1. Cu₂C₃S₃ [P-1, #2], B incorporated on the C sublattice (B(C)) (site 3 of 3), 1 in 12: PBEsol average DOS within approximately ±0.4 eV of the Fermi level 0.246 states/eV per atom
2. NbCo₅ intermetallic [F-43m, #216], neutral Co vacancy (V(Co)) (16-fold site), 24-atom cell: r2SCAN average DOS within approximately ±0.4 eV of the Fermi level 1.042 states/eV per atom, spin polarisation near the Fermi level -58.80 %, total magnetization of the cell 25.5 Bohr magnetons, maximum local spin moment 1.715 Bohr magnetons
3. YbZnPb intermetallic, (10-10) surface slab, about 8 Å thick, with Hg for the outermost Zn: PBEsol mean distance to the closest neighbouring atom 2.981 Å, out-of-plane distance between the outermost atoms 7.382 Å, distance from a substituted site to the nearest host atom in the film 3.120 Å
4. CoPSe [Pca21], (010) surface, 11.1 Å film: LDA IP 5.48 eV
5. rock-salt indium nitride [Fm-3m, #225], Cd incorporated on the In sublattice (Cd(In)), 1 in 16: rev-vdW-DF2 (remark: doubtful: it includes the strain energy of another functional's geometry) substitutional energy 1.29 eV
6. Hg₅ZnTe₆ (mercury zinc telluride) [P3m1, #156], Ag incorporated on the Hg sublattice (Ag(Hg)) (site 3 of 5), 1 in 15: r2SCAN substitutional energy 0.45 eV
7. La3V2N6 [I4/mmm], (101) surface, 3.8 Å film: r2SCAN+SOC (remark: doubtful: it includes the strain energy of another functional's geometry) surface formation energy 1.24 J m⁻²
8. nickel orthovanadate [Cmce, #64], Sb incorporated on the Ni sublattice (Sb(Ni)) (site 1 of 2), 1 in 6: r2SCAN (remark: doubtful) cell parameter a 5.885 Å, unit-cell edge length b 11.47 Å, lattice parameter c 8.375 Å, average of the 6 shortest interatomic distances from the doping site 2.002 Å, volume change per atom 3.242 %
9. Sc₃Pd₂Zn₃ intermetallic [P-62m, #189]: HSE06 average DOS within approximately ±0.2 eV of the Fermi level 0.473 states/eV per atom
10. CrPt₂Al₄ intermetallic [C2/m, #12], Si incorporated on the Al sublattice (Si(Al)) (11-fold site), 1 in 24: r2SCAN (remark: doubtful) total magnetization of the cell 0.115 Bohr magnetons
11. Sr₄Ru₂CoNiSi₄ [I-42m, #121]: r2SCAN+rVV10 mean atomic volume 23.7 Å³ per atom
12. FeCoTe₄ (iron cobalt telluride) [P2/m, #10]: HSE12 net magnetization 0.35 μB/atom